When SrIn in Cmcm, #63 is calculated with r2SCAN, the speed of sound (longitudinal, polycrystalline) is 3.373 km s⁻¹, the speed of sound (shear waves, polycrystal) is 1.996 km s⁻¹ and the θ<sub>D</sub>^el is 200.8 K.
We ran HSE06 on ScAg<sub>2</sub>SbS<sub>4</sub> in P2/m, #10 and found that its computed smallest direct gap is 1.631 eV and its median energy of optical transitions is 4.232 eV.